Q: What does r²SCAN give for Be$_{4}$Hf$_{3}$LuGe$_{4}$ (Fmm2)?
A: The volume is 15.1 Å³/atom.

Task: estimate the r²SCAN+rVV10 result for Sn2SeS (Pmc21).
Answer: volume 25.9 Å³/atom

Task: estimate the PBEsol result for BiIn$_{2}$K$_{2}$Sb (P4/nmm).
Answer: volume 36.3 Å³/atom

Task: estimate the r²SCAN result for AlMo$_{3}$Nb$_{3}$Si (R3).
Answer: volume 15.9 Å³/atom